Computed values

r2SCAN+SOC run on SrCu₂Ge₂ (I4/mmm, no. 139) finished: density of states within about 0.2 eV of the Fermi energy = 0.309 states/eV per atom
MS-B86bl run on NbTiS₃Te (P3m1, no. 156) finished: density of states within about 0.2 eV of the Fermi energy = 0.666 states/eV per atom
PBEsol+SOC run on MoSi2-type Au₂Al, biaxial ε∥ = +1%, (001) plane finished: density of states within about 0.2 eV of the Fermi energy = 0.255 states/eV per atom, mean magnitude of the group velocity on the Fermi surface = 10.83 10⁵ m/s, strain energy Es = 1.427 meV/atom, average of the two in-plane principal stresses (tension taken as positive) = 1.491 GPa
DFT (LDA) run on SrSb (P63/mmc), on the lattice of CaSb (remark: doubtful) finished: density of states within about 0.2 eV of the Fermi energy = 0.387 states/eV per atom, mean magnitude of the group velocity on the Fermi surface = 5.625 10⁵ m/s
HSE03 run on InTiGa₂ (P4/mmm, no. 123) finished: density of states within about 0.2 eV of the Fermi energy = 0.533 states/eV per atom, mean magnitude of the group velocity on the Fermi surface = 5.736 10⁵ m/s
optB86b-vdW run on TaNi₂Si₂ (I4/mmm, no. 139) finished: density of states within about 0.2 eV of the Fermi energy = 0.481 states/eV per atom
DFT-HSE06 run on MgRhZn (Pm, no. 6) finished: density of states within about 0.2 eV of the Fermi energy = 0.251 states/eV per atom
DFT-PBEsol run on CaAuAs (P6̄m2, no. 187) finished: density of states within about 0.2 eV of the Fermi energy = 0.293 states/eV per atom, mean magnitude of the group velocity on the Fermi surface = 4.609 10⁵ m/s, relative total energy (P63mc phase taken as zero) = 37.58 meV/atom
DFT-r2SCAN run on HfZrMo₄ (F4̄3m, no. 216) finished: density of states within about 0.2 eV of the Fermi energy = 0.503 states/eV per atom, orientationally averaged unscreened plasma frequency = 5.129 eV, ρ0λ averaged over transport directions = 12.02 10⁻¹⁶ Ω m²
DFT (LDA) run on TaIrNi (P6₃/mmc, no. 194) finished: density of states within about 0.2 eV of the Fermi energy = 0.263 states/eV per atom
SOGGA run on SrSi2 (P63mc) finished: density of states within about 0.2 eV of the Fermi energy = 0.154 states/eV per atom, isotropic shear modulus μ (Hill approximation) = 39.08 GPa, modulus of elasticity (Hill average) = 97.12 GPa, C11 = 120.3 GPa, C12 = 53.36 GPa, C13 = 29.25 GPa
optPBE-vdW run on WMoIrCo (Pmmm, no. 47), biaxial ε∥ = +2.4%, (001) plane finished: density of states within about 0.2 eV of the Fermi energy = 0.598 states/eV per atom, mean magnitude of the group velocity on the Fermi surface = 5.382 10⁵ m/s, strain energy Es = 23.91 meV/atom, average of the two in-plane principal stresses (tension taken as positive) = 11.03 GPa
DFT-PBEsol run on Ru₂NiAl₃ (Cmmm, no. 65) finished: density of states within about 0.2 eV of the Fermi energy = 0.268 states/eV per atom, orientationally averaged unscreened plasma frequency = 4.846 eV, ρ0λ averaged over transport directions = 15.11 10⁻¹⁶ Ω m²
PBEsol+D3(BJ) run on LiSnAs (P6₃mc, no. 186) finished: density of states within about 0.2 eV of the Fermi energy = 0.252 states/eV per atom
LDA (VWN) run on V₄CrNi (P4/mmm, no. 123) finished: density of states within about 0.2 eV of the Fermi energy = 1.299 states/eV per atom
DFT-PBEsol run on Mg₃CuGa₃Ge₂ (P6̄2m, no. 189) finished: density of states within about 0.2 eV of the Fermi energy = 0.299 states/eV per atom
HISS+SOC run on Y₂Fe₄Si₃Ge (Amm2, no. 38), (001)-plane biaxial strain: +2.4%, cell clamped out of plane finished: density of states within about 0.2 eV of the Fermi energy = 0.365 states/eV per atom
TM run on MgVN₂ (R3̄m, no. 166) finished: density of states within about 0.2 eV of the Fermi energy = 0.598 states/eV per atom, mean magnitude of the group velocity on the Fermi surface = 2.888 10⁵ m/s
SCAN run on HfMnAuRh (F4̄3m, no. 216) finished: density of states within about 0.2 eV of the Fermi energy = 0.545 states/eV per atom, mean magnitude of the group velocity on the Fermi surface = 6.385 10⁵ m/s, spin polarization near EF = -12.82 %, maximum local spin moment = 4.175 Bohr magnetons
DFT-PBEsol run on Ta₂W₂Mo (C2/m, no. 12) finished: density of states within about 0.2 eV of the Fermi energy = 0.487 states/eV per atom, isotropic shear modulus μ (Hill approximation) = 106.4 GPa, modulus of elasticity (Hill average) = 281.8 GPa, νH = 0.325, polycrystalline longitudinal sound velocity = 4.931 km/s, transverse acoustic velocity vT in polycrystalline form = 2.512 km/s
DFT-PBEsol run on SrLaCuIn (F4̄3m, no. 216) finished: density of states within about 0.2 eV of the Fermi energy = 0.729 states/eV per atom, mean magnitude of the group velocity on the Fermi surface = 4.162 10⁵ m/s, isotropic shear modulus μ (Hill approximation) = 17.19 GPa, modulus of elasticity (Hill average) = 45.67 GPa, C11 = 60.93 GPa, C12 = 35.94 GPa
DFT-PBEsol run on ZnPt₂In (Pmm2, no. 25), biaxial ε∥ = -0.5%, (010) plane finished: density of states within about 0.2 eV of the Fermi energy = 0.266 states/eV per atom, mean magnitude of the group velocity on the Fermi surface = 10.68 10⁵ m/s, strain energy Es = 0.590 meV/atom, average of the two in-plane principal stresses (tension taken as positive) = -1.319 GPa
DFT-PBEsol run on CdNiOS (P4/nmm) finished: density of states within about 0.2 eV of the Fermi energy = 0.497 states/eV per atom, isotropic shear modulus μ (Hill approximation) = 22.78 GPa, modulus of elasticity (Hill average) = 62.99 GPa, C11 = 233.3 GPa, C12 = 111.5 GPa, C13 = 56.20 GPa
DFT-r2SCAN run on MnIrCoGe (F4̄3m, no. 216), at p = 12 GPa finished: density of states within about 0.2 eV of the Fermi energy = 0.232 states/eV per atom, mean magnitude of the group velocity on the Fermi surface = 6.545 10⁵ m/s, spin polarization near EF = 92.30 %, maximum local spin moment = 3.472 Bohr magnetons